Formula & Symmetry & Case & Functional & Remark & Result \\
\hline
trigonal ordered PtS₀.₅Se₁.₅ & P3m1, No. 156 & Sb_Se (site 1 of 6), site fraction 1/18 & PBE+D3(BJ) & doubtful: the average over energy may be far from the value at the Fermi level itself, and can even change the other way & density of electronic states g(E) within roughly 0.4 eV on either side of the Fermi level 0.233 states/eV per atom \\
(112̄0)-oriented rhombohedral ordered Cd₀.₅Zn₀.₅S surface & R3m, No. 160 & film thickness 6.0 Å & HSE06@PBE & - & VBM depth below vacuum 6.7 eV \\
Janus SnSSe & - & ultrathin sheet, 1 layer thick & PBE0@PBE & - & calculated direct gap Eg,dir 2.821 eV \\
rhombohedral ordered Hf₁.₅Zr₁.₅N₄ & R3̄m, No. 166 & - & PET-OMat-S (machine-learned potential) & - & shear modulus (VRH average) 72.16 GPa; aggregate Young's modulus Y (VRH) 193.2 GPa; ω_max(Γ) of the simulation cell 772.3 cm^-1; alloy formation enthalpy from the Fd3̄m parent compounds Hf₃N₄ and Zr₃N₄ -10.34 meV/atom; Poisson's ratio (Voigt–Reuss–Hill average) 0.339; polycrystalline P-wave velocity 6.048 km s⁻¹ \\
orthorhombic VCrAs₂ & Pmc2₁, No. 26 & P_As (next to 2 As, 2 Cr and 4 V), 6.25% P-doped & GGA-PBEsol & - & density of electronic states g(E) within roughly 0.4 eV on either side of the Fermi level 0.804 states/eV per atom \\
tetragonal CoNiSi₄ & P4/nmm, No. 129 & Ga_Si (next to 2 Co, 2 Ni and 6 Si), site fraction 1/32 & GGA-PBEsol & - & cell parameter a 3.778 Å; cell length c 10.69 Å; average distance from the dopant site to its 10 nearest neighbors 2.555 Å; per-atom volume change ΔV/V0 0.465 % \\
(100)-oriented monoclinic ZnSiO₃ surface & C2/m, No. 12 & film thickness 11.8 Å & SevenNet-0 (machine-learned potential) & - & E_surf 1.6 J/m² \\
(110)-oriented tetragonal NiRu surface & P4/mmm, No. 123 & film thickness 10.9 Å & vdW-DF-cx & doubtful: it includes the strain energy of another functional's geometry & E_surf 3.1 J/m² \\
hexagonal ordered Ge₀.₇₅Si₀.₂₅ & P6₃mc, No. 186 & - & DFT-LDA & doubtful: it includes the strain energy of another functional's geometry & E_form 0.0 eV per atom \\
tetragonal MgSn₃O₄ & I4mm, No. 107 & ultrathin sheet, 2 ML & PBE+D3(BJ) & - & me* 0.77 mₑ \\
alpha-PbO & P4/nmm, No. 129 & ultrathin sheet, 2 ML & rev-vdW-DF2 & - & electron affinity χ 2.5 eV \\
CoAuIn4 & R-3m & (11-20) surface, 9.1 Å film & r2SCAN meta-GGA & doubtful: it includes the strain energy of another functional's geometry & E_surf 0.9 J/m² \\
InCl & Cmcm & - & HSE06@PBE & - & calculated direct gap Eg,dir 1.815 eV \\
monoclinic Hf₃SSe₅ & Cm, No. 8 & - & GGA-PBE & - & calculated Eg 0.7 eV \\
HfZrN2I2 & R3m & - & DFT-LDA & - & hole effective mass (harmonic mean over directions) 0.603 mₑ \\
(010)-oriented orthorhombic TiNbO₄ surface & Cmmm, No. 65 & film thickness 6.7 Å & DFT-LDA & - & density of electronic states g(E) within roughly 0.2 eV on either side of the Fermi level 0.635 states/eV per atom \\